First-principles data

Hf2Si (I4/mcm) by HSEsol → theoretical band gap 0.00 eV
tetragonal TiZn2Sb (P4/mmm) by HSE06 hybrid DFT → theoretical band gap 0.00 eV
SrPbC4N4S4 (C2), on the lattice of BaPbC4N4S4 by DD-r2SCANH → theoretical band gap 5.03 eV
cubic MgLuYAl (F-43m), on the lattice of MgLaYAl by r2SCAN meta-GGA → theoretical band gap 0.00 eV
CuZrSn (P63mc) by HSE06 hybrid DFT → theoretical band gap 0.00 eV
tetragonal Y3Co2Ni (P4/mmm) by HISS → theoretical band gap 0.00 eV
monoclinic InAl4AsPSb3 (Cm) by HSE06 hybrid DFT → theoretical band gap 1.41 eV
hexagonal Ti2AlN (P6_3/mmc), +1.12% shear strain between [0001] and [11-20] by PBEsol+DMFT → theoretical band gap 0.00 eV; vs measured: unstrained Ti2AlN (MAX phase, P63/mmc): band gap = 0 eV (a metal, no gap)
YCu3Ge (P4mm) by AM05 → theoretical band gap 0.00 eV
cubic Y2AuPd (Fm-3m), on the lattice of Y2RhPd by HSE06 hybrid DFT → theoretical band gap 0.00 eV
ilmenite CdSnO3 (R-3) by r2SCAN meta-GGA → theoretical band gap 1.80 eV; vs measured: band gap = 3.07 eV (ilmenite)
stannite-type Cu2CdGeTe4, +1.6% uniaxial strain along [001] by DFT (PBEsol) → theoretical band gap 0.00 eV
hexagonal ScInO3 (P6_3/mmc) by B1WC → theoretical band gap 3.38 eV
tetragonal Ag2CuSi (P4/mmm) by PBEsol+SOC → theoretical band gap 0.00 eV
hexagonal RbBeSb (P-6m2) by HSEsol → theoretical band gap 1.29 eV
trigonal LaSc2Al3N6 (P3m1), on the lattice of YSc2Al3N6 by HSE06 hybrid DFT → theoretical band gap 0.00 eV